| Compound | System | Functional | Remark | Result |
|---|---|---|---|---|
| bare (110) face of molybdenum | reaction Mo(cht)(CO)3 → Mo(cht)(CO)2* + CO* (Mo(cht)(CO)3 = tricarbonyl(cycloheptatriene)molybdenum) at a full inhibitor layer of (dimethylamino)trimethylsilane (bound by SiMe3(NMe2) → SiC5H14N* + ½ H2; 2.0 per nm²), less one molecule per cell,, 1.54 nm² supercell, gas pressure 10 Pa | transition-state theory on optB88-vdW//r2SCAN+rVV10 | not checked against measurements; from a constrained structure, not a true saddle; with estimated vibrations | log10 of the reverse rate constant in s⁻¹ (250 °C) 11.4; log10 of the forward rate per site in s⁻¹, ignoring the reverse reaction (250 °C) 4.1 |
| a-HfO$_{2}$ (6.7 OH/nm²) | reaction [CH3O3S]* + HfCp(NMe2)3 → NMe2* + [CH3O3S]Hf(C5H5)(NMe2)2* (HfCp(NMe2)3 = (cyclopentadienyl)tris(dimethylamido)hafnium) at a full inhibitor layer of methanesulfonic acid (bound by MeSO3H + OH* → CH3SO3* + H2O; 4.2 per nm²), 1.19 nm² supercell, gas pressure 10 Pa | transition-state theory on HSE06-D3(BJ)//r2SCAN+rVV10 | not checked against measurements; from a constrained structure, not a true saddle; in the adsorbed product the ligand only bridges to the surface; one patch of a glass that a learned potential made; other bonds change too; with estimated vibrations | log10 of the reverse rate constant in s⁻¹ (250 °C) -1.9 |
| bare (110) face of tungsten | reaction Zr(NMe2)4 → C8H23N4Zr* + H* (by C-H scission; Zr(NMe2)4 = tetrakis(dimethylamido)zirconium) at a full inhibitor layer of butanethiol (bound by BuSH → C4H9* + S* + ½ H2; 2.7 per nm²), less one molecule per cell,, 1.48 nm² supercell, gas pressure 10 Pa | transition-state theory on optB88-vdW//r2SCAN+rVV10 | not checked against measurements; from a constrained structure, not a true saddle; other bonds change too; the top may be a constrained point on the way into the layer; with estimated vibrations | log10 of the reverse rate constant in s⁻¹ (250 °C) 5.3; log10 of the reaction probability per collision (250 °C) -1.0 |
| a-Al$_{2}$O$_{3}$ (7.2 OH/nm²) | reaction O-H* + Zr(NMe2)4 → O-Zr(NMe2)3* + HNMe2 (Zr(NMe2)4 = tetrakis(dimethylamido)zirconium), 1.11 nm² supercell, gas pressure 10 Pa | transition-state theory on optB88-vdW//r2SCAN+rVV10 | r2SCAN+rVV10 missed its lab check on sticking probabilities; crowded by its periodic images; one patch of a glass that a learned potential made; the slab has a lower form | log10 of the reverse rate constant in s⁻¹ (250 °C) 4.9; log10 of the reaction probability per collision (250 °C) 0.0 |
| bare (0001) face of ruthenium | reaction RuO4 → RuO3* + O* at a full inhibitor layer of butylphosphonic acid (bound by BuPO3H2 → PC4H10O3* + ½ H2; 5.7 per nm²), less one molecule per cell,, 1.57 nm² supercell, gas pressure 10 Pa | transition-state theory on r2SCAN+rVV10 | not checked against measurements; from a constrained structure, not a true saddle; other bonds change too; the rate leaves out the wait in a deeper state, so may be far too fast; the reference layer relaxed to a lower form; the top may be a constrained point on the way into the layer; with estimated vibrations | log10 of the reverse rate constant in s⁻¹ (250 °C) -16.1; log10 of the reaction probability per collision (250 °C) 0.0 |
| bare TiN(100) | reaction Ru(chd)(CO)3 → Ru(chd)(CO)2* + CO* (Ru(chd)(CO)3 = tricarbonyl(1,3-cyclohexadiene)ruthenium) at a full inhibitor layer of pyridine (bound by pyridine → C5H4N* + ½ H2; 4.5 per nm²), 1.78 nm² cell, gas at 10 Pa | transition-state theory on optB88-vdW//r2SCAN+rVV10 | not checked against measurements; a higher saddle may lie on the way; from a constrained structure, not a true saddle; with estimated vibrations | log10 of the reverse rate constant in s⁻¹ (250 °C) 6.0 |